Calculated properties

- orthorhombic Zn2Pd3Pt3 (Pmmm): GGA-PBEsol E_form -0.30 eV atom⁻¹
- trigonal Ir3NiGa2 (P-3m1): r²SCAN E_form -0.31 eV atom⁻¹
- hexagonal Ta2IrAl3 (P6_3/mmc): PET-MAD-S 1.6 (machine-learned potential) E_form -0.64 eV atom⁻¹
- trigonal V3Ti2Se7Te3 (P3m1): vdW-DF2 (remark: doubtful: it includes the strain energy of another functional's geometry) E_form -0.65 eV atom⁻¹
- tetragonal ordered LaAs0.8P0.2 (I4/mmm): PET-OMat-S (machine-learned potential) E_form -1.56 eV atom⁻¹
- monoclinic Ba2CaNbSe6 (C2/m): GGA-PBEsol E_form -1.37 eV atom⁻¹
- cubic IrPb2 (Fm-3m): RPA@r2SCAN E_form 0.13 eV atom⁻¹
- trigonal Nb3SnS5Se3 (P3m1): HSE (remark: doubtful: it includes the strain energy of another functional's geometry) E_form -0.82 eV atom⁻¹
- cubic Fe3As (Pm-3n): MS-PBEl E_form -0.09 eV atom⁻¹
- trigonal Cu2TiF6 (P-31m): GGA-PBEsol E_form -2.25 eV atom⁻¹
- monoclinic La3Ru2Al3 (C2/m): HSE (remark: doubtful: it includes the strain energy of another functional's geometry) E_form -0.52 eV atom⁻¹
- tetragonal Ca2Ir4LiSi3 (P-4m2): GGA-PBEsol E_form -0.78 eV atom⁻¹
- Cu2PbSeS2 (Cc): LDA E_form -0.23 eV atom⁻¹
- NbAg (P4/nmm): GGA-PBEsol E_form 0.23 eV atom⁻¹
- Mn4Fe2InGa (Pmmm): PET-OMat-S (machine-learned potential) E_form 0.09 eV atom⁻¹
- orthorhombic YNi2Zn (Pmma): GGA-PBEsol E_form -0.43 eV atom⁻¹
- hexagonal CaLiBi (P6_3/mmc): rMS-RPBEl E_form -0.78 eV atom⁻¹
- Cd4SSe2Te (I-42m): LAK (remark: doubtful: it includes the strain energy of another functional's geometry) E_form -0.78 eV atom⁻¹
- Sc4Co (I4/m): r²SCAN E_form -0.10 eV atom⁻¹
- rhombohedral GaAl4P4As (R3m): r²SCAN E_form -0.67 eV atom⁻¹
- tetragonal RuPb2 (P4/mmm): MACE-MPA-0 (machine-learned potential) E_form 0.29 eV atom⁻¹
- tetragonal Ba3In2O6 (I4/mmm): r²SCAN E_form -2.45 eV atom⁻¹
- rhombohedral B13O2 (R-3m): r²SCAN E_form -0.08 eV atom⁻¹
- hexagonal MgYAg2 (P6_3/mmc): SOGGA11 E_form -0.34 eV atom⁻¹